First-principles data

r2SCAN gives orthorhombic Dy$_{3}$Pd$_{2}$Ga$_{9}$ (Immm) a mass density of 8.82 g/cc, an E$_{hull}$ (compound itself excluded from the hull) of -6 meV/atom and a density of states at the Fermi level of 0.18 per eV per atom.